Computed values

r2SCAN, from the optical spectrum gives NaSc2S3 (P-3m1) a ħω_p (Drude) of 3.11 eV.
r²SCAN predicts that Li2Ni5Si (Pbam) (remark: the magnetic order is undecided) has a magnetic moment per atom of 0.00 Bohr magnetons per atom.